First-principles data

wurtzite AlN with Zn on 16.7% of the cation sites and Zr on 16.7% of the cation sites, (0001) film at 0% biaxial strain, one quasi-random Al32Zn8Zr8N48 cell / r2SCAN+rVV10 / mean q_B(Al) 2.49 e / mean q_B(Zn) 1.09 e / mean q_B(Zr) 2.29 e / mean q_B(N) -2.23 e
gaseous MoCl3(NEtMe)⁻, quartet, anion of: trichloro(ethylmethylamido)molybdenum / B2GP-PLYP-D3(BJ)//ωB97X-D3(BJ) / E_el(doublet) − E_el(quartet) 0.46 eV
bare Ru(0001), ordered monolayer of the phosphonic acid C8H19O3P (R-PO(OH)2 → RPO3* + H2, R = octyl), 3.97 molecules per nm², 1 per cell / r2SCAN+rVV10 on rev-vdW-DF2 geometries (remark: not checked against measurements) / SAM formation energy per molecule vs the unfunctionalized surface and gas-phase precursor (negative if exothermic) -2.77 eV / φ (uncoated substrate) 5.17 eV
a regular C-C bond with added H near the interface of SiO2 on the polar faces of 4H-SiC (model 4), 1.1 Å into the 4H-SiC from interface 1, the Si face, (0001), of 4H-SiC against SiO2 / HISS (remark: one site in one model; the passivant doesn't stay bonded at the defect; the defect moves or rebonds away from this site; not checked against measurements) / dissociation energy for release of a free H atom, defect charge q = 0 in both initial and final states 1.59 eV / hydrogen binding energy referenced to the isolated atom (Fermi energy at the center of the 4H-SiC bandgap, positive if favorable) 1.59 eV
AlTa2C (No. 194), interstitial Co diffusion / r2SCAN meta-GGA / m_Co at the TS 0.81 μB / relaxation volume at the saddle point 8.8 Å³ / closest Co-Al contact in the saddle-point configuration 2.20 angstrom / closest Co-Ta contact in the saddle-point configuration 2.47 angstrom
ZnGaInO4 (No. 10), Ga and Zn ordered in rows, atom: O with 2 Ga at 1.88 to 2.15 Å and 2 Zn at 1.97 to 1.98 Å / r2SCAN ΔSCF (remark: such values missed their lab check) / O 1s XPS chemical shift vs. the mean of all oxygen sites in the defect-free crystal 0.07 eV
amorphous HfO2 surface with an OH density of 6.7 nm⁻², reaction O-H* + HfCpCl3 → O-Hf(C5H5)Cl2* + HCl (HfCpCl3 = trichloro(cyclopentadienyl)hafnium) at a full inhibitor layer of bis(dimethylamino)dimethylsilane (bound by SiMe2(NMe2)2 + H* → SiC4H12N* + C2H7N; 1.7 per nm²), less one molecule per cell,, lateral cell area: 1.19 nm² / r2SCAN+rVV10 (remark: not checked against measurements; from a constrained structure, not a true saddle; one patch of a glass that a learned potential made) / TS energy relative to separated reactants -0.83 eV / activation barrier relative to the adsorbed state 0.48 eV / increase in TS energy caused by the inhibitor, relative to the uninhibited surface, each at its best site 0.38 eV
AlH(CH3)Cl···BCl2CH3 product complex formed by gas-phase ligand exchange between AlH(CH3)2 and BCl3, spin multiplicity 1 / ωB97X-D3(BJ) / MBO of the extra H–B bond between the two reactants 0.59 / overall charge on the first reactant's atoms by Hirshfeld (stockholder) partitioning 0.25 e
the reaction NH3* + I* → NH2* + HI* on Rh(111) / RPBE//rev-vdW-DF2 (remark: only an estimate, as no saddle converged) / activation energy E_a (reference: reactants adsorbed separately) 2.66 eV
single gas-phase pair of neutral F and Ti atoms, head-on impact, CM-frame energies, lowest electronic state obtained / scalar-relativistic CCSD(T) (remark: not checked against measurements) / closest-approach distance at 1 eV 1.303 angstrom / closest-approach distance at 3 eV 1.260 angstrom / closest-approach distance at 10 eV 1.154 angstrom / closest-approach distance at 30 eV 0.986 angstrom / closest-approach distance at 100 eV 0.756 angstrom / closest-approach distance at 300 eV 0.570 angstrom
amorphous Si3N4 with 4.3 NH2 and 4.3 NH per 100 Å² of surface, reaction [C2H3O2]* + Mo(NMe2)4 → NMe2* + [C2H3O2]Mo(NMe2)3 (Mo(NMe2)4 = tetrakis(dimethylamido)molybdenum) at a full inhibitor layer of acetic acid (bound by AcOH + NH2* → C2H3O2* + NH3; 4.3 per nm²), lateral cell area: 1.16 nm² / rev-vdW-DF2//r2SCAN+rVV10 (remark: not checked against measurements; its edge-sharing tetrahedra may be unusually reactive; one patch of a glass that a learned potential made; the slab has a lower form) / TS energy relative to separated reactants 1.77 eV / activation barrier relative to the adsorbed state 2.37 eV / reaction energy with the products still adsorbed, referenced to the separated reactants -0.26 eV / ΔE, separated reactants → separated products 0.35 eV
bare W(110), reaction Ru(tmm)(CO)3 → C7H5O3Ru* + H* (by C-H scission; Ru(tmm)(CO)3 = tricarbonyl(trimethylenemethane)ruthenium) at a full inhibitor layer of (dimethylamino)trimethylsilane (bound by SiMe3(NMe2) → SiC5H14N* + ½ H2; 2.0 per nm²), less one molecule per cell,, 1.48 nm² cell / rev-vdW-DF2//r2SCAN+rVV10 (remark: not checked against measurements) / TS energy relative to separated reactants -4.21 eV / activation barrier relative to the adsorbed state 0.46 eV / increase in TS energy caused by the inhibitor, relative to the uninhibited surface, each at its best site 0.79 eV / reaction energy with the products still adsorbed, referenced to the separated reactants -5.17 eV
4H-SiC(0001) surface with all other sites capped by H, band of the bend of SiH bonded to three C (2 modes per cell) at the reacting site before the step Cl* + H* → HCl(g) (at two neighbouring top atoms (Si-Cl and Si-H)), lateral cell size 1.0 nm² / rev-vdW-DF2 (remark: not checked against measurements; less sure, as it couples to atoms that were held) / IR band intensity per simulation cell (electric field along the surface normal) 0.0 km/mol
surface reaction BH2N(CH3)2_ads → N(CH3)2_ads + BH2_ads over Mo(110) / r2SCAN+rVV10//rev-vdW-DF2 (remark: the same calculation in rev-vdW-DF2 missed its lab check) / intrinsic activation energy of the surface step, from the adsorbed reactant 1.26 eV / E_TS − E(gas-phase reactant) -1.51 eV
Cr3Si-type OsNb3, structure optimized with r2SCAN / LAK + Boltzmann transport with a constant relaxation time (remark: the same calculation in r2SCAN missed its lab check on Hall coefficients for a constant mean free path) / normal Hall coefficient at 295 K (low field, negative for n-type conduction) -0.058 ×10⁻¹⁰ m³/C
ZnO (space group P63mc) doped with 2.6×10²¹ cm⁻³ Br (6.25% of the O sublattice), regularly spaced neutral dopants, constrained to the pristine r2SCAN cell, no SO coupling / LAK on r2SCAN geometries (remark: the same calculation in HSE06 missed its lab check) / calculated electron-induced band gap change in the pristine host (jellium model, equal carrier density) -0.026 eV / absorption-edge upshift ΔE (undoped host + jellium, same electron concentration n) 1.948 eV / electron optical effective mass (undoped host, same electron concentration, jellium background) 0.579 m₀ / Drude plasma frequency of the pristine host with the same electron concentration and a uniform compensating background 2.51 eV
the gas-phase reaction SnH3(iBu) → SnH4 + Me2C=CH2 / transition-state theory on ωB97M(2)//PBE0-D3(BJ) (remark: not checked against measurements) / lg(k∞/s⁻¹) at T = 200 °C -22.5 / lg(k∞/s⁻¹) at T = 300 °C -16.3 / lg(k∞/s⁻¹) at T = 400 °C -11.9
homogeneous gas reaction MoO2F2 + H2 → MoH(O)(OH)F2 (addition route) / transition-state theory with Eckart tunneling on PBE0-D3(BJ)//ωB97X-D3(BJ) (remark: not checked against measurements; may be far slower at low pressure) / log10 of the bimolecular rate constant in cm³/(molecule·s) at 100 °C (high-pressure limit) -31.7 / log10 of the bimolecular rate constant in cm³/(molecule·s) at 200 °C (high-pressure limit) -27.8 / log10 of the bimolecular rate constant in cm³/(molecule·s) at 300 °C (high-pressure limit) -25.1 / log10 of the bimolecular rate constant in cm³/(molecule·s) at 400 °C (high-pressure limit) -23.1
single Sb adatom on a freestanding 1T-SnSe2 monolayer / r2SCAN+rVV10 (remark: a further charge may be stable) / q at E_F = E_VBM + E_g/2 1 e
single gas-phase pair of neutral Ba and Bi atoms, lowest state identified, spin-unrestricted SCF / scalar-relativistic LDA (remark: unlike r2SCAN's) / net unpaired electron count at an internuclear distance of 0.7 Å 3
cyclo[CH(SiCl)CHCHCHCH] adsorbed on Si/Ti-terminated C54-TiSi2(131) (axes a < b < c) / rev-vdW-DF2 (remark: some starts fell apart, so it may be short-lived) / net charge of the adsorbed species by Bader analysis -1.46 e / adsorption-induced work function change at a coverage of one adsorbate per 1.11 nm² -0.28 eV / highest harmonic vibrational frequency of the adsorbate 3116 cm-1
cuprostibite (Cu2Sb), J ∥ [010] on (101), single crystal, Fuchs-Sondheimer-type diffuse surfaces with p = 0 / r2SCAN + a Boltzmann size-effect model (remark: not checked against measurements; its bulk resistivity comes from a calculation that missed its lab check) / thin-film resistivity at 295 K and 5 nm thickness 19.2 uOhm cm / thin-film resistivity at 295 K and 10 nm thickness 14.0 uOhm cm / thin-film resistivity at 295 K and 20 nm thickness 11.2 uOhm cm
the reaction HCN* → CN* + H* on Si-terminated ZrSi2(021) (axes c < a < b) / harmonic transition-state theory on rev-vdW-DF2 (remark: this method missed its lab check on barriers; the surface itself rearranges) / log10 k_fwd (s⁻¹) at 200 °C 1.5 / log10 k_fwd (s⁻¹) at 300 °C 3.6 / log10 k_fwd (s⁻¹) at 400 °C 5.1 / 300 °C reverse rate constant per site at unit coverages, log10(k/s⁻¹) 1.1 / log10 γ at 300 °C, γ = reaction probability per gas-surface collision 0.0
first transition state in the aqueous cleavage of the Si-N bond of Si(NH2)3-NHSi(NH2)3 (a cluster model of silicon nitride) by HF with H3O⁺, 3 further explicit waters, etchant at 1 mol/L, its parts already together, associative path; at this point: Si-F forms / ωB97M-V/SMD//B3LYP-D4 / WBI(Si–N_leaving) 0.78 / central Si atomic charge (IAO) 1.75 e / IAO partial charge of the leaving nitrogen atom -1.18 e / Wiberg bond index of the forming Si–F bond 0.16